Within BEEF-vdW + harmonic transition-state theory on rescaled rev-vdW-DF2 geometries and vibrations, F out-diffusion at the Ni/Si-terminated NiSi(010) surface (lattice parameters ordered b < a < c, most weakly bound atom from the F adlayer of 5.2 atoms nm⁻² (3 per cell), remaining adatoms untouched on the surface, moving from its lowest-energy site at 2.15–4.3 Å depth to its lowest-energy site at 0–2.15 Å depth) (remark: not checked against measurements; a whole plane shifted sideways, so it may depend on the slab's size) is found to have a log₁₀[k(200 °C)/s⁻¹] of 3.9, a log₁₀[k(300 °C)/s⁻¹] of 5.5 and a log₁₀[k(400 °C)/s⁻¹] of 6.6.

Within r²SCAN+rVV10, one HF molecule in amorphous GeS2 (remark: not checked against measurements; a learned potential made the glass) is found to have an E(host + gas) − E(host) − E(free gas) at the most stable site (median of 5 cells) of -0.49 eV and an energy of solution from the free gas into the most stable site, zero-point energy included (negative if bound, median of 5 simulation cells) of -0.44 eV.